r2SCAN meta-GGA predicts that neutral antisite phosphorus on the palladium sublattice (P(Pd)) in Ba₈Pd₃P (barium palladium phosphide) (space group #166) (24-atom cell, from the pure elements) has a ΔE_f of -1.7 eV. DFT (PBEsol) gives a substitutional cadmium impurity at the aluminum site (Cd(Al)) (site 3 of 3) in Ga₂Al₃BAs₆ (space group #8) (1 in 18) a substitution energy E_sub of 1.2 eV. rev-vdW-DF2 gives Mg₄Al₃GaTe₄Se₆ (space group #8) a Mg₂Ga₂Te₂Se₃–Mg₂Al₂Te₂Se₃ mixing energy (P3̄m1 endmembers as reference) of -0.546 meV/atom. r2SCAN meta-GGA predicts that a neutral tin vacancy defect (Vac(Sn)) (next to 4 Si) in SnSi₄C (space group #8) (36-atom cell) has an average outward displacement of the defect's nearest neighbors of -0.349 Å and a maximum atomic displacement in the host lattice of 0.614 Å. DFT (PBEsol) predicts that intermetallic NbVCo₂ (space group #123) has a D(E) averaged from about 0.4 eV below to about 0.4 eV above E_F of 1.172 states/eV per atom, a spin polarization near E_F of 15.87 % and a largest local spin magnetic moment μ_spin of 0.363 μB. HISS gives a (101̄0)-oriented surface of AuBi₂Sb (gold bismuth antimonide) (space group #166) (6.2 Å film) a D(E) averaged from about 0.2 eV below to about 0.2 eV above E_F of 0.243 states/eV per atom. PBEsol+D3(BJ) predicts that a sheet of AuI (space group C2/m) (1 layer) has a hole effective mass (harmonic mean over directions) of 0.337 m₀. DFT (PBEsol) gives the (0001) surface of RhCu3Ga3 (space group P63/m) (6.2 Å film) (remark: doubtful) a D(E) averaged from about 0.2 eV below to about 0.2 eV above E_F of 0.351 states/eV per atom. GAM gives a substitutional arsenic impurity at the silicon site (As(Si)) in Sc₃SiC (space group #221) (1 in 7) (remark: doubtful: it includes the strain energy of another functional's geometry) a substitution energy E_sub of -0.2 eV. r2SCAN+D3(BJ) predicts that a (100)-oriented surface of SrO₂ (strontium oxide) (space group #63) (7.7 Å film) has a specific surface energy of 0.5 J m-2. DFT (PBEsol) predicts that a substitutional chlorine impurity at the selenium site (Cl(Se)) in LiInSe₂ (lithium indium selenide) (space group #141) (1 in 16) has a substitution energy E_sub of -1.2 eV. r2SCAN meta-GGA gives the intermetallic TiNb₂Ru₃(112̄0) surface (space group #164) (8.8 Å film) a nearest-neighbor distance averaged over all atoms of 2.608 Å, a separation of the film's two opposite outermost atomic planes of 6.798 Å and a minimum nearest-neighbour distance of 2.502 Å.